First-principles data

Crystal  System  Functional  Remark  net Rh GPC at 100 °C [atoms/nm²]
thermal ALD of Rh on Rh(111) from [RhCl(PF3)2]2, then chd  doses: 10 Pa for 2 s then 100 Pa for 10 s, with 5 s purges, chd: 1,3-cyclohexadiene  a mean-field microkinetic model on optB88-vdW//rev-vdW-DF2 (worse than guessing on published processes)  this model missed its lab check; self-limited growth; the cycles swing, perhaps falsely, and their mean is taken  1.2